At the r2SCAN level, TmCoGe (space group Pnma) shows a bulk modulus B_0 of 103 GPa.
According to r2SCAN with independent particles and HSE06's gap, where absorption reaches 1 per μm, GaSiO3 (space group P1) (gap: HSE06, wavelength: 248, thickness: 500) has a photon energy at which the absorption coefficient reaches 1 μm⁻¹ of 4.82 eV.
At the r2SCAN level, Zr3GeN2 (space group P63/mmc) shows a bulk modulus B_0 of 193 GPa.
At the a photodiode's simulation (drift-diffusion, with HSE06's gap and AMSET on r2SCAN's bands) level, Cu2SiTe3 (space group Cc) shows a PD bandwidth of 45.68 GHz, a bandwidth-efficiency product (BEP) of 45.68 GHz and a J_sat of 3777.0 A/cm².
At the PBEsol level, the (100) surface of TbScTe (space group P4/nmm) shows a work function φ of 3.32 eV.
At the HSE06 level, SrLa2O4 (space group Pnma) shows a ΔE_f of -3.25 eV per atom.
At the phonons at Γ and the response to a field (r2SCAN+rVV10) level, Se6 Si1 Sn2 (space group C2/c, #15) shows a static relative permittivity supplied to AMSET of 10.3 and an effective polar optical phonon energy of 18 meV.
At the HSE06 level, Ca6 F1 N1 Sn2 (space group Fm-3m, #225) shows a calculated minimum direct energy gap of 0.61 eV.
According to r2SCAN+rVV10, LaCO (space group C2/m) has a calculated minimum direct energy gap of 3.29 eV.
According to r2SCAN, Se1 Th1 (space group P4/nmm, #129) has a shear modulus of 28 GPa and an E-modulus of 76 GPa.
At the HSE06 level, Cd1 Hg3 Te4 (space group P-43m, #215) (temperature: 300) shows a HSE06-BTE ratio of four-phonon to total scattering for heat-conducting modes at T = 300 K of 37.3 % and a MFP below which phonons contribute 50% of κ_lat at 300 K (HSE06, BTE) of 31.6 nm.
According to r2SCAN with independent particles and r2SCANh's gap, at long wavelengths, ilmenite-type ZnTiO3 (space group R-3) (gap: own, wavelength: 589, thickness: 500) has an index of refraction n(λ → ∞) at the independent-particle level of 2.23 and a long-wavelength birefringence in the independent-particle approximation of 0.153.